Calculated properties

[harmonic transition-state theory on r²SCAN+rVV10//rev-vdW-DF2] elementary step CH3CH2NHCH3* + * → CH3CHNHCH3* + H* on Ru(0001) (remark: the same calculation in rev-vdW-DF2 missed its lab check on barriers): log10 k_fwd (s⁻¹) at 200 °C = 8.1, log10 k_fwd (s⁻¹) at 300 °C = 8.9, log10 k_fwd (s⁻¹) at 400 °C = 9.5, lg(k_rev/s⁻¹) at 300 °C, site-normalised, unit coverages = 4.5, log10 of the probability of reaction per surface impingement from the gas at 300 °C = 0.0
[harmonic transition-state theory on r²SCAN+rVV10//rev-vdW-DF2] elementary step MoO2I2* + * → MoO2I* + I* on Mo(110) (remark: the same calculation in rev-vdW-DF2 missed its lab check on barriers; it probably has a faster way to split): log10 k_fwd (s⁻¹) at 200 °C = 8.6, log10 k_fwd (s⁻¹) at 300 °C = 9.3, log10 k_fwd (s⁻¹) at 400 °C = 9.8, log10 of the probability of reaction per surface impingement from the gas at 300 °C = 0.0